Task: estimate the PBEsol + Boltzmann transport with a constant mean free path result for LuRu (space group Pm-3m) (r2SCAN structure) (remark: not checked against measurements).
Answer: transverse ordinary magnetoresistance Δρ/ρ<sub>0</sub> (three-axis mean, B × mean free path = 100 T·nm) 0.62 %, transverse ordinary magnetoresistance Δρ/ρ<sub>0</sub> (three-axis mean, B × mean free path = 1000 T·nm) 20 %, ordinary (orbital) longitudinal magnetoresistance averaged over three axes at a field–mean-free-path product of 100 T nm 0.32 % and ordinary (orbital) longitudinal magnetoresistance averaged over three axes at a field–mean-free-path product of 1000 T nm 8.8 %

Task: estimate the r²SCAN + Boltzmann transport with a constant mean free path result for Li<sub>5</sub>Ni<sub>3</sub>N<sub>3</sub> (space group P-62m) (relaxed using the r2SCAN functional) (remark: not checked against measurements).
Answer: transverse ordinary magnetoresistance Δρ/ρ<sub>0</sub> (three-axis mean, B × mean free path = 100 T·nm) 1.4 %, transverse ordinary magnetoresistance Δρ/ρ<sub>0</sub> (three-axis mean, B × mean free path = 1000 T·nm) 71 %, ordinary (orbital) longitudinal magnetoresistance averaged over three axes at a field–mean-free-path product of 100 T nm 0.98 % and ordinary (orbital) longitudinal magnetoresistance averaged over three axes at a field–mean-free-path product of 1000 T nm 36 %

Q: What does LAK + Boltzmann transport with a constant mean free path give for anti-Th3P4-type La<sub>4</sub>Sb<sub>3</sub> (relaxed using the r2SCAN functional) (remark: not checked against measurements; without dispersion, so weakly bound layers or chains may lie too far apart)?
A: The transverse ordinary magnetoresistance Δρ/ρ<sub>0</sub> (three-axis mean, B × mean free path = 100 T·nm) is 2.3 %, the transverse ordinary magnetoresistance Δρ/ρ<sub>0</sub> (three-axis mean, B × mean free path = 1000 T·nm) is 60 %, the ordinary (orbital) longitudinal magnetoresistance averaged over three axes at a field–mean-free-path product of 100 T nm is 1.3 % and the ordinary (orbital) longitudinal magnetoresistance averaged over three axes at a field–mean-free-path product of 1000 T nm is 11 %.

Q: What does LAK + Boltzmann transport with a constant mean free path give for ScNi (space group Pm-3m) (relaxed using the r2SCAN functional) (remark: not checked against measurements)?
A: The transverse ordinary magnetoresistance Δρ/ρ<sub>0</sub> (three-axis mean, B × mean free path = 100 T·nm) is 0.43 %, the transverse ordinary magnetoresistance Δρ/ρ<sub>0</sub> (three-axis mean, B × mean free path = 1000 T·nm) is 13 %, the ordinary (orbital) longitudinal magnetoresistance averaged over three axes at a field–mean-free-path product of 100 T nm is 0.28 % and the ordinary (orbital) longitudinal magnetoresistance averaged over three axes at a field–mean-free-path product of 1000 T nm is 8.1 %.

Task: estimate the r²SCAN + Boltzmann transport with a constant mean free path result for YMg<sub>4</sub>Cu (space group Cmmm) (crystal structure from r2SCAN, cell edges c, a, b in order of increasing length) (remark: not checked against measurements).
Answer: transverse ordinary magnetoresistance Δρ/ρ<sub>0</sub> (three-axis mean, B × mean free path = 100 T·nm) 8.2 %, transverse ordinary magnetoresistance Δρ/ρ<sub>0</sub> (three-axis mean, B × mean free path = 1000 T·nm) 110 %, ordinary (orbital) longitudinal magnetoresistance averaged over three axes at a field–mean-free-path product of 100 T nm 4.3 % and ordinary (orbital) longitudinal magnetoresistance averaged over three axes at a field–mean-free-path product of 1000 T nm 38 %

Task: estimate the HSE06 + Boltzmann transport with a constant mean free path result for SrNi<sub>2</sub>P<sub>2</sub> (space group I4/mmm) (relaxed using the r2SCAN functional) (remark: not checked against measurements).
Answer: transverse ordinary magnetoresistance Δρ/ρ<sub>0</sub> (three-axis mean, B × mean free path = 100 T·nm) 0.88 %, transverse ordinary magnetoresistance Δρ/ρ<sub>0</sub> (three-axis mean, B × mean free path = 1000 T·nm) 30 %, ordinary (orbital) longitudinal magnetoresistance averaged over three axes at a field–mean-free-path product of 100 T nm 0.29 % and ordinary (orbital) longitudinal magnetoresistance averaged over three axes at a field–mean-free-path product of 1000 T nm 10 %

Task: estimate the LAK + Boltzmann transport with a constant mean free path result for Hf<sub>3</sub>P<sub>2</sub> (space group Pnma) (r2SCAN-optimized geometry with lattice parameters b < c < a) (remark: not checked against measurements).
Answer: transverse ordinary magnetoresistance Δρ/ρ<sub>0</sub> (three-axis mean, B × mean free path = 100 T·nm) 2.8 %, transverse ordinary magnetoresistance Δρ/ρ<sub>0</sub> (three-axis mean, B × mean free path = 1000 T·nm) 55 %, ordinary (orbital) longitudinal magnetoresistance averaged over three axes at a field–mean-free-path product of 100 T nm 1.0 % and ordinary (orbital) longitudinal magnetoresistance averaged over three axes at a field–mean-free-path product of 1000 T nm 16 %

Task: estimate the LAK + Boltzmann transport with a constant mean free path result for MgNi2Sn (space group Fm-3m) (r2SCAN structure) (remark: not checked against measurements).
Answer: transverse ordinary magnetoresistance Δρ/ρ<sub>0</sub> (three-axis mean, B × mean free path = 100 T·nm) 0.79 %, transverse ordinary magnetoresistance Δρ/ρ<sub>0</sub> (three-axis mean, B × mean free path = 1000 T·nm) 18 %, ordinary (orbital) longitudinal magnetoresistance averaged over three axes at a field–mean-free-path product of 100 T nm 0.15 % and ordinary (orbital) longitudinal magnetoresistance averaged over three axes at a field–mean-free-path product of 1000 T nm 5.9 %

Task: estimate the PBEsol + Boltzmann transport with a constant mean free path result for Y<sub>5</sub>Pt<sub>3</sub> (space group P6<sub>3</sub>/mcm) (relaxed using the r2SCAN functional) (remark: not checked against measurements).
Answer: transverse ordinary magnetoresistance Δρ/ρ<sub>0</sub> (three-axis mean, B × mean free path = 100 T·nm) 2.5 %, transverse ordinary magnetoresistance Δρ/ρ<sub>0</sub> (three-axis mean, B × mean free path = 1000 T·nm) 52 %, ordinary (orbital) longitudinal magnetoresistance averaged over three axes at a field–mean-free-path product of 100 T nm 1.2 % and ordinary (orbital) longitudinal magnetoresistance averaged over three axes at a field–mean-free-path product of 1000 T nm 22 %

Q: What does LAK + Boltzmann transport with a constant mean free path give for La<sub>2</sub>Ir<sub>7</sub> (space group R-3m) (relaxed using the r2SCAN functional) (remark: not checked against measurements)?
A: The transverse ordinary magnetoresistance Δρ/ρ<sub>0</sub> (three-axis mean, B × mean free path = 100 T·nm) is 5.2 %, the transverse ordinary magnetoresistance Δρ/ρ<sub>0</sub> (three-axis mean, B × mean free path = 1000 T·nm) is 97 %, the ordinary (orbital) longitudinal magnetoresistance averaged over three axes at a field–mean-free-path product of 100 T nm is 2.5 % and the ordinary (orbital) longitudinal magnetoresistance averaged over three axes at a field–mean-free-path product of 1000 T nm is 31 %.

Q: What does r²SCAN + SOC + Boltzmann transport with a constant mean free path give for Heusler LuCu<sub>2</sub>In (space group Fm-3m) (relaxed using the r2SCAN functional) (remark: not checked against measurements)?
A: The transverse ordinary magnetoresistance Δρ/ρ<sub>0</sub> (three-axis mean, B × mean free path = 100 T·nm) is 1.3 %, the transverse ordinary magnetoresistance Δρ/ρ<sub>0</sub> (three-axis mean, B × mean free path = 1000 T·nm) is 47 %, the ordinary (orbital) longitudinal magnetoresistance averaged over three axes at a field–mean-free-path product of 100 T nm is 0.79 % and the ordinary (orbital) longitudinal magnetoresistance averaged over three axes at a field–mean-free-path product of 1000 T nm is 14 %.

Task: estimate the r²SCAN + SOC + Boltzmann transport with a constant mean free path result for V2CAs (space group P63/mmc) (r2SCAN structure) (remark: not checked against measurements).
Answer: transverse ordinary magnetoresistance Δρ/ρ<sub>0</sub> (three-axis mean, B × mean free path = 100 T·nm) 1.5 %, transverse ordinary magnetoresistance Δρ/ρ<sub>0</sub> (three-axis mean, B × mean free path = 1000 T·nm) 39 %, ordinary (orbital) longitudinal magnetoresistance averaged over three axes at a field–mean-free-path product of 100 T nm 0.34 % and ordinary (orbital) longitudinal magnetoresistance averaged over three axes at a field–mean-free-path product of 1000 T nm 8.9 %

Task: estimate the r²SCAN + SOC + Boltzmann transport with a constant mean free path result for CsCl-type TiRu (relaxed using the r2SCAN functional) (remark: not checked against measurements).
Answer: transverse ordinary magnetoresistance Δρ/ρ<sub>0</sub> (three-axis mean, B × mean free path = 100 T·nm) 0.48 %, transverse ordinary magnetoresistance Δρ/ρ<sub>0</sub> (three-axis mean, B × mean free path = 1000 T·nm) 31 %, ordinary (orbital) longitudinal magnetoresistance averaged over three axes at a field–mean-free-path product of 100 T nm 0.018 % and ordinary (orbital) longitudinal magnetoresistance averaged over three axes at a field–mean-free-path product of 1000 T nm 0.49 %

Q: What does HSE06 + Boltzmann transport with a constant mean free path give for Zr<sub>2</sub>Au<sub>2</sub>In (space group P4/mbm) (relaxed using the r2SCAN functional) (remark: not checked against measurements)?
A: The transverse ordinary magnetoresistance Δρ/ρ<sub>0</sub> (three-axis mean, B × mean free path = 100 T·nm) is 1.6 %, the transverse ordinary magnetoresistance Δρ/ρ<sub>0</sub> (three-axis mean, B × mean free path = 1000 T·nm) is 41 %, the ordinary (orbital) longitudinal magnetoresistance averaged over three axes at a field–mean-free-path product of 100 T nm is 0.85 % and the ordinary (orbital) longitudinal magnetoresistance averaged over three axes at a field–mean-free-path product of 1000 T nm is 15 %.

Q: What does r²SCAN + Boltzmann transport with a constant mean free path give for Ti<sub>3</sub>Pt<sub>5</sub> (space group Ibam) (r2SCAN-optimized geometry with lattice parameters a < c < b) (remark: not checked against measurements)?
A: The transverse ordinary magnetoresistance Δρ/ρ<sub>0</sub> (three-axis mean, B × mean free path = 100 T·nm) is 2.4 %, the transverse ordinary magnetoresistance Δρ/ρ<sub>0</sub> (three-axis mean, B × mean free path = 1000 T·nm) is 56 %, the ordinary (orbital) longitudinal magnetoresistance averaged over three axes at a field–mean-free-path product of 100 T nm is 1.3 % and the ordinary (orbital) longitudinal magnetoresistance averaged over three axes at a field–mean-free-path product of 1000 T nm is 21 %.

Task: estimate the PBEsol + Boltzmann transport with a constant mean free path result for CrB-type SrGe (crystal structure from r2SCAN, cell edges c, a, b in order of increasing length) (remark: not checked against measurements).
Answer: transverse ordinary magnetoresistance Δρ/ρ<sub>0</sub> (three-axis mean, B × mean free path = 100 T·nm) 1.2 %, transverse ordinary magnetoresistance Δρ/ρ<sub>0</sub> (three-axis mean, B × mean free path = 1000 T·nm) 47 %, ordinary (orbital) longitudinal magnetoresistance averaged over three axes at a field–mean-free-path product of 100 T nm 0.39 % and ordinary (orbital) longitudinal magnetoresistance averaged over three axes at a field–mean-free-path product of 1000 T nm 7.0 %

Task: estimate the r²SCAN + Boltzmann transport with a constant mean free path result for SrAu<sub>2</sub>Si<sub>2</sub> (space group I4/mmm) (relaxed using the r2SCAN functional) (remark: not checked against measurements).
Answer: transverse ordinary magnetoresistance Δρ/ρ<sub>0</sub> (three-axis mean, B × mean free path = 100 T·nm) 0.82 %, transverse ordinary magnetoresistance Δρ/ρ<sub>0</sub> (three-axis mean, B × mean free path = 1000 T·nm) 26 %, ordinary (orbital) longitudinal magnetoresistance averaged over three axes at a field–mean-free-path product of 100 T nm 0.27 % and ordinary (orbital) longitudinal magnetoresistance averaged over three axes at a field–mean-free-path product of 1000 T nm 9.6 %

Q: What does PBEsol + Boltzmann transport with a constant mean free path give for A15 Zr<sub>3</sub>Au (relaxed using the r2SCAN functional) (remark: not checked against measurements)?
A: The transverse ordinary magnetoresistance Δρ/ρ<sub>0</sub> (three-axis mean, B × mean free path = 100 T·nm) is 2.1 %, the transverse ordinary magnetoresistance Δρ/ρ<sub>0</sub> (three-axis mean, B × mean free path = 1000 T·nm) is 49 %, the ordinary (orbital) longitudinal magnetoresistance averaged over three axes at a field–mean-free-path product of 100 T nm is 0.81 % and the ordinary (orbital) longitudinal magnetoresistance averaged over three axes at a field–mean-free-path product of 1000 T nm is 11 %.

Task: estimate the PBEsol + Boltzmann transport with a constant mean free path result for Ta<sub>5</sub>Ge<sub>3</sub>B (space group P6<sub>3</sub>/mcm) (relaxed using the r2SCAN functional) (remark: not checked against measurements).
Answer: transverse ordinary magnetoresistance Δρ/ρ<sub>0</sub> (three-axis mean, B × mean free path = 100 T·nm) 4.4 %, transverse ordinary magnetoresistance Δρ/ρ<sub>0</sub> (three-axis mean, B × mean free path = 1000 T·nm) 95 %, ordinary (orbital) longitudinal magnetoresistance averaged over three axes at a field–mean-free-path product of 100 T nm 2.2 % and ordinary (orbital) longitudinal magnetoresistance averaged over three axes at a field–mean-free-path product of 1000 T nm 30 %

Task: estimate the r²SCAN + Boltzmann transport with a constant mean free path result for YAuSn (space group P6<sub>3</sub>mc) (relaxed using the r2SCAN functional) (remark: not checked against measurements).
Answer: transverse ordinary magnetoresistance Δρ/ρ<sub>0</sub> (three-axis mean, B × mean free path = 100 T·nm) 1.7 %, transverse ordinary magnetoresistance Δρ/ρ<sub>0</sub> (three-axis mean, B × mean free path = 1000 T·nm) 100 %, ordinary (orbital) longitudinal magnetoresistance averaged over three axes at a field–mean-free-path product of 100 T nm 0.29 % and ordinary (orbital) longitudinal magnetoresistance averaged over three axes at a field–mean-free-path product of 1000 T nm 8.3 %

Q: What does PBEsol + Boltzmann transport with a constant mean free path give for filled Re3B-type V<sub>3</sub>PN (r2SCAN-optimized geometry with lattice parameters a < c < b) (remark: not checked against measurements)?
A: The transverse ordinary magnetoresistance Δρ/ρ<sub>0</sub> (three-axis mean, B × mean free path = 100 T·nm) is 2.0 %, the transverse ordinary magnetoresistance Δρ/ρ<sub>0</sub> (three-axis mean, B × mean free path = 1000 T·nm) is 46 %, the ordinary (orbital) longitudinal magnetoresistance averaged over three axes at a field–mean-free-path product of 100 T nm is 0.70 % and the ordinary (orbital) longitudinal magnetoresistance averaged over three axes at a field–mean-free-path product of 1000 T nm is 15 %.

Q: What does r²SCAN + Boltzmann transport with a constant mean free path give for ZrCuGeAs (space group P4/nmm) (relaxed using the r2SCAN functional) (remark: not checked against measurements)?
A: The transverse ordinary magnetoresistance Δρ/ρ<sub>0</sub> (three-axis mean, B × mean free path = 100 T·nm) is 4.1 %, the transverse ordinary magnetoresistance Δρ/ρ<sub>0</sub> (three-axis mean, B × mean free path = 1000 T·nm) is 130 %, the ordinary (orbital) longitudinal magnetoresistance averaged over three axes at a field–mean-free-path product of 100 T nm is 2.4 % and the ordinary (orbital) longitudinal magnetoresistance averaged over three axes at a field–mean-free-path product of 1000 T nm is 68 %.

Q: What does LAK + Boltzmann transport with a constant mean free path give for Sc<sub>3</sub>RhC<sub>4</sub> (space group Immm) (structure optimized with r2SCAN, axes chosen so that c > b > a) (remark: not checked against measurements; the lattice has imaginary phonons at 295 K in one or more functionals)?
A: The transverse ordinary magnetoresistance Δρ/ρ<sub>0</sub> (three-axis mean, B × mean free path = 100 T·nm) is 0.64 %, the transverse ordinary magnetoresistance Δρ/ρ<sub>0</sub> (three-axis mean, B × mean free path = 1000 T·nm) is 26 %, the ordinary (orbital) longitudinal magnetoresistance averaged over three axes at a field–mean-free-path product of 100 T nm is 0.17 % and the ordinary (orbital) longitudinal magnetoresistance averaged over three axes at a field–mean-free-path product of 1000 T nm is 4.1 %.

Task: estimate the r²SCAN + Boltzmann transport with a constant mean free path result for Zr<sub>2</sub>Al<sub>3</sub> (space group Fdd2) (crystal structure from r2SCAN, cell edges c, a, b in order of increasing length) (remark: not checked against measurements).
Answer: transverse ordinary magnetoresistance Δρ/ρ<sub>0</sub> (three-axis mean, B × mean free path = 100 T·nm) 1.5 %, transverse ordinary magnetoresistance Δρ/ρ<sub>0</sub> (three-axis mean, B × mean free path = 1000 T·nm) 43 %, ordinary (orbital) longitudinal magnetoresistance averaged over three axes at a field–mean-free-path product of 100 T nm 0.52 % and ordinary (orbital) longitudinal magnetoresistance averaged over three axes at a field–mean-free-path product of 1000 T nm 15 %